DFT results

[PBEsol] YScSiO₅ in C2, monoclinic, substitutional F impurity at the O site (site 3 of 10), 1 out of 20: substitution energy = 2.2 eV